## amorphous In-Zn oxide (In:Zn = 1:2), In atom (bonded to 6 O; 2.72 Å from the defect) at interstitial H (charge +1; as a hydroxyl; nearest metals Zn at 2.5 Å, Zn at 2.5 Å, In at 2.7 Å, In at 2.9 Å and Zn at 3.1 Å)
r2SCAN results
remark: such values missed their lab check, which had only other elements; a learned potential made the glass; includes a lasting rearrangement of the glass
¹¹⁵In quadrupolar coupling constant C_Q: -172 MHz
quadrupolar asymmetry parameter ηQ: 0.23